Calculated properties

Crystal & System & Functional & Remark & Result \\
\hline
gaseous NiH(dmap) & name: (1-dimethylamino-2-propoxo)hydridonickel & binary-encounter-Bethe (BEB) theory on G0W0 levels//ωB97X-D3(BJ) & not checked against measurements & electron-impact ionization rate coefficient (Maxwellian electrons, kT = 2 eV) 5.1e-16 m³/s; electron-impact ionization rate coefficient (Maxwellian electrons, kT = 3 eV) 3.9e-15 m³/s; electron-impact ionization rate coefficient (Maxwellian electrons, kT = 5 eV) 2.5e-14 m³/s; electron-impact ionization rate coefficient (Maxwellian electrons, kT = 10 eV) 1.4e-13 m³/s \\
amorphous In-Ga oxide (In:Ga = 1:5) & O atom (bonded to 2 In and 1 Ga; 3.44 Å from the defect) at an O vacancy holding two H (charge +2; as one H on metal and a hydroxyl; the missing O was bonded to 3 Ga; nearest metals Ga at 1.8 Å, Ga at 2.1 Å, Ga at 2.1 Å, Ga at 3.1 Å and Ga at 3.6 Å) & r²SCAN & not checked against measurements; a learned potential made the glass; without the cell's charged background, about 0.2 eV higher per unit of positive charge; with the core hole its sign may differ & initial-state O 1s binding-energy shift (relative to its element's mean in the defect-free film) 0.12 eV; initial-state O 1s binding-energy shift (relative to the same atom without the defect) 0.39 eV \\